- rhombohedral Sn2GeSi3N8 (space group R3m, no. 160), neutral nitrogen vacancy (next to 1 Ge and 3 Si), supercell size: 28 atoms, reference: pure elements: GGA-PBEsol formation energy 3.1 eV
- ScSbSe2Te, neutral tellurium-on-antimony antisite defect (site 3 of 3) in a sheet, supercell size: 30 atoms, reference: pure elements: r2SCAN meta-GGA formation energy 1.3 eV
- rhombohedral GaAl3As4 (space group R3m, no. 160), neutral arsenic vacancy (site 8 of 8), supercell size: 48 atoms, reference: pure elements: GGA-PBEsol formation energy 3.7 eV
- orthorhombic Ti3InO (space group Cmcm, no. 63), neutral titanium vacancy (15-fold site), supercell size: 30 atoms, reference: pure elements: MACE-MPA-0 (machine-learned potential) formation energy 1.8 eV
- trigonal ScInGaN3 (space group P3m1, no. 156), neutral gallium vacancy (site 2 of 2), supercell size: 36 atoms, reference: pure elements: SevenNet-0+D3(BJ) (machine-learned potential) formation energy 6.4 eV
- tetragonal ZrPd14Au (space group P4/mmm, no. 123), neutral gold-on-palladium antisite defect (site 5 of 5), supercell size: 32 atoms, reference: pure elements: r2SCAN meta-GGA formation energy -0.1 eV
- monoclinic Zr2TiSn2Se10 (space group C2/m, no. 12), neutral selenium vacancy (next to 1 Ti and 2 Zr), supercell size: 30 atoms, reference: pure elements: r2SCAN+D3(BJ) formation energy 2.9 eV
- rhombohedral La2Co2Si (space group R-3m, no. 166), neutral lanthanum self-interstitial, supercell size: 35 atoms, reference: pure elements: DFT-LDA (remark: doubtful: it includes the strain energy of another functional's geometry) formation energy 1.0 eV